Calculated properties

crystal & symmetry & method & electronic density of states near the Fermi level (within about 0.2 eV) [states/eV per atom] \\
\hline
LaRhZn & P-62m, no. 189 & optB88-vdW & 0.501 \\
Au$_5$NiSb & P4/mmm, no. 123 & LAK & 0.491 \\